## CCHCHC adsorbed on Rh(111) precovered with 6.0 O per nm², 1.01 nm² cell
rev-vdW-DF2 results
remark: this method missed its lab check on clean surfaces
formation energy (against CH4(g) and H2(g)): 4.85 eV
change in adsorption energy from the clean surface (positive if weaker): 0.88 eV

## α-quartz silica, oxygen-site fluorine, ground-state structure at each charge state q
DD-r2SCAN results
remark: not checked against measurements
transition level above valence band (+1/-1): 7.06 eV
pressure coefficient of the transition level's height above the valence band (+1/-1): 9 meV/GPa
pressure coefficient of the transition level's depth below the conduction band (+1/-1): 120 meV/GPa

## amorphous Ga-Zn oxide (Ga:Zn = 1:1), Ga atom (bonded to 4 O at 1.76 to 1.96 Å), defect-free, quenched sample 2
r2SCAN with semicore states results
remark: such values missed their lab check; a learned potential made the glass
quadrupole coupling C_Q of ⁷¹Ga: 29.0 MHz

## 4H-silicon carbide, silicon-site copper, ground-state structure at each charge state q
DFT-HSE06 results
remark: a doubtful electronic state; not checked against measurements
transition level above the valence band top at a hydrostatic volume change of -1.5% (-1/-2): 1.975 eV
transition level above the valence band top at a hydrostatic volume change of +1.5% (-1/-2): 1.932 eV
transition level above the valence band top at -2% biaxial strain in the (001) plane (-1/-2): 2.014 eV
transition level above the valence band top at -1% strain under uniaxial stress along [100] in the most favourable orientation (-1/-2): 1.875 eV
transition level above the valence band top at +1% strain under uniaxial stress along [100] in the most favourable orientation (-1/-2): 1.852 eV

## B-Nb2O5 (space group C2/c), Cr on Nb's site
DFT-HSE06 results
remark: less sure for a partly filled d or f shell; a charge may not be stable; the host's gap is unsure; this method missed its lab check
transition level above valence band (0/-1): 1.73 eV
transition level below conduction band (0/-1): 2.44 eV
transition level above valence band (-1/-2): 1.83 eV
transition level below conduction band (-1/-2): 2.34 eV

## gas-phase reaction GaMe2(iPr-amd) → GaMe2 + iPr-amd, iPr-amd: N,N'-diisopropylacetamidinato
ωB97M(2)//PBE0-D3(BJ) results
remark: not checked against measurements
bond dissociation enthalpy at 298 K: 425.7 kJ/mol

## bare SrO-terminated tetragonal SrTiO3(001), etch step SF4(g) → F (on 2 Sr) + F (on 3 Sr and 1 Ti) + SF2 (on 2 O and 2 Sr) (SF4 breaking its S-F bond), cell area 1.21 nm²
rev-vdW-DF2//r2SCAN+rVV10 results
remark: not checked against measurements
reaction energy (from the separated reactants to the product): -4.64 eV

## individual Sn atom on a free-standing 1H-TaS2 membrane with a single-atom Ta vacancy, at the highest point of the minimum-energy path through the sheet
rev-vdW-DF2 results
distance from the sheet's mid-plane: 1.87 Å
Bader charge of Sn: 1.15 e
Hirshfeld moment of Sn: 0.00 μB
net spin moment: 0 μB
shortest Sn-S distance: 2.42 Å
deformation energy of the sheet: 1.28 eV

## shorted MIM capacitor with a wurtzite GaN(0001) dielectric and Cr(110) electrodes, 8 cation planes thick, bcc Cr strained to fit the film, single domain, planes counted from the interface that the polarization points away from
r2SCAN+rVV10 results
remark: not checked against measurements; an interface reacted
mean cation Bader charge in cation plane 1: 1.21 e
mean cation Bader charge in cation plane 2: 1.62 e
mean cation Bader charge in cation plane 3: 1.62 e
mean cation Bader charge in cation plane 4: 1.62 e
mean cation Bader charge in cation plane 5: 1.62 e
mean cation Bader charge in cation plane 6: 1.62 e

## HfRhGe (space group Pnma), r2SCAN structure, axes b < a < c
r2SCAN+SOC results
mean Fermi velocity: 2.99 ×10⁵ m/s

## gas-phase dissociation InMe2(NMe3)⁺ → InMe(NMe3)⁺ + CH3
ωB97M-V//ωB97X-D3(BJ) results
remark: not checked against measurements
dissociation energy at 0 K: 2.83 eV

## reaction HCl* + O* → OH* + Cl* on Al-terminated θ-CuAl2(001)
r2SCAN+rVV10//rev-vdW-DF2 results
remark: the same calculation in rev-vdW-DF2 missed its lab check; no saddle, as the path falls straight to the products; the top lies below the separated reactants or products
energy of the proposed path's top above the separately adsorbed reactants: -0.11 eV

## α-Si3N4 (space group P31c), Sn on Si's site, on the 6c site with 4 N neighbours at a mean 1.74 Å
DFT-HSE06 results
remark: a further charge may be stable
highest stable charge: 0.00 e
lowest stable charge: -2 e

## rhombohedral yttrium oxyfluoride, yttrium-site gadolinium
DFT-HSE06 results
remark: this charge state isn't settled
distance from the Gd atom to its nearest neighbour, O (charge -1): 2.30 Å
displacement of the Gd atom from the lattice site (charge -1): 0.06 Å
distance from the Gd atom to its nearest neighbour, O (charge -2): 2.29 Å
displacement of the Gd atom from the lattice site (charge -2): 0.13 Å

## splitting of surface-bound CH3CHCHC into surface-bound CH3CCHC and one hydrogen adatom on the nickel/silicon-terminated (010) face of NiSi (b the shortest axis, c the longest)
rev-vdW-DF2 results
C-H distance in the transition state (breaking bond): 1.74 Å
magnitude of the transition state's imaginary frequency (rigid slab): 772 cm-1
net Bader charge on the adsorbate in the transition state: -2.12 e
zero-point correction to the forward barrier: -0.16 eV

## two-atom system of uncharged Si and Bi in free space, collision: head-on, energy: CM frame, electronic state: lowest found
scalar-relativistic Hartree-Fock results
remark: not checked against measurements; lacks spin-orbit coupling, which matters here
distance of closest approach (at 1 eV): 2.065 Å
distance of closest approach (at 3 eV): 1.909 Å
distance of closest approach (at 10 eV): 1.668 Å
distance of closest approach (at 30 eV): 1.403 Å
distance of closest approach (at 100 eV): 1.094 Å